First-principles data

r2SCAN run on tetragonal La2Cu2Ga intermetallic [P4/mbm] finished: E_f = -0.31 eV/atom
HSE06 run on Li2Hf4O9 [C2/m] finished: E_f = -3.19 eV/atom
HSEsol run on BiTh3Se4I [Pm] finished: E_f = -1.64 eV/atom
HSEsol run on cubic perovskite caesium lead bromide finished: E_f = -1.38 eV/atom